Computed values

MnTaS$_4$ [#10] by r2SCAN+rVV10 -> average Bader charge of Mn 1.33 e, average Bader charge of Ta 2.17 e, average Bader charge of S -0.87 e
NdMnSbO [#129] by r²SCAN -> average Bader charge of Nd 2.07 e, average Bader charge of Mn 0.63 e, average Bader charge of Sb -1.29 e, average Bader charge of O -1.40 e
Zr$_4$P$_3$S [#166] by r²SCAN -> average Bader charge of Zr 1.72 e, average Bader charge of P -1.81 e, average Bader charge of S -1.47 e
Pd$_4$Se [#114] by r²SCAN -> average Bader charge of Pd 0.01 e, average Bader charge of Se -0.05 e
TiMnSi$_4$ [#3] by r²SCAN -> average Bader charge of Ti 1.21 e, average Bader charge of Mn 0.33 e, average Bader charge of Si -0.38 e
Zr$_4$Ni$_3$Ir [#25] by r²SCAN -> average Bader charge of Zr 1.52 e, average Bader charge of Ni -1.36 e, average Bader charge of Ir -1.99 e
LaMgAl [#74] by r²SCAN -> average Bader charge of La 0.97 e, average Bader charge of Al -1.87 e
Sn$_4$AsTe$_2$Se [#10] by r2SCAN+rVV10 -> average Bader charge of Sn 0.74 e, average Bader charge of As -0.81 e, average Bader charge of Te -0.65 e, average Bader charge of Se -0.87 e
Cs2UI2Br4 [I4/mmm] by r2SCAN+U -> average Bader charge of Cs 0.87 e, average Bader charge of U 2.18 e, average Bader charge of I -0.65 e, average Bader charge of Br -0.66 e
La$_2$O$_2$ICl [#99] by r²SCAN -> average Bader charge of La 2.10 e, average Bader charge of O -1.35 e, average Bader charge of I -0.71 e, average Bader charge of Cl -0.80 e
Sr$_2$Sb$_2$S$_5$ [#14] by r2SCAN+rVV10 -> average Bader charge of Sr 1.55 e, average Bader charge of Sb 1.20 e, average Bader charge of S -1.10 e
Sr$_5$Mg$_4$Zn [#123] by r²SCAN -> average Bader charge of Sr 1.15 e, average Bader charge of Mg -1.08 e, average Bader charge of Zn -1.42 e
C11H17CoNO7S2 [No. 15] by r2SCAN+rVV10 -> average Bader charge of N -1.35 e, average Bader charge of H 0.16 e, average Bader charge of Co 1.43 e, average Bader charge of C 0.33 e, average Bader charge of O -1.29 e, average Bader charge of S 1.24 e
C$_3$H$_6$CdO$_6$ [#15] by r2SCAN+rVV10 -> average Bader charge of Cd 1.43 e, average Bader charge of H 0.45 e, average Bader charge of C 1.13 e, average Bader charge of O -1.26 e
MgHfPdPt [F-43m] by r²SCAN -> average Bader charge of Mg 1.60 e, average Bader charge of Hf 1.81 e, average Bader charge of Pd -1.30 e, average Bader charge of Pt -2.11 e
La$_5$Bi$_2$Sb$_2$ [#64] by r2SCAN+rVV10 -> average Bader charge of La 1.34 e, average Bader charge of Bi -1.67 e, average Bader charge of Sb -1.68 e